DFT-PBEsol run on amorphous SiO₂ surface model (OH coverage = 4.1 nm⁻²), band of the symmetric C-H stretch of CH3 bonded to N (2 modes per cell) at the reacting site after the step O-H* + O-Hf(C5H5)(NMe2)2* → (O)2Hf(C5H5)(NMe2)* + HNMe2 (earlier: HfCp(NMe2)3 binds at O-H and loses NMe2 as HNMe2), supercell cross-section 1.5 nm² (remark: one small patch, and a learned potential made the glass; the product may have lower forms) finished: mean length of the bonds involved in the stretch = 1.111 angstrom
rev-vdW-DF2 run on Si(111) slab with a single H atom adsorbed on every top-layer atom, band of the Si-H stretch of SiH bonded to three Si (4 modes per cell) at the reacting site before the step Si-H* + MoO2Cl2 → Si-MoO2Cl* + HCl, supercell cross-section 1.2 nm² finished: mean length of the bonds involved in the stretch = 1.508 angstrom